Computed values

DD-r²SCANH+SOC predicts that CsSnBr3 in R-3c has a theoretical energy band gap of 1.36 eV.